First-principles data

We ran DFT (PBE) on MgLa2Ni2 in P4/mbm and found that its cell volume per atom is 22.6 Å3/atom.
We ran DFT (PBEsol) on Ag2MgHgAs2S6 in P1 and found that its conduction-band effective mass is 0.44 m0.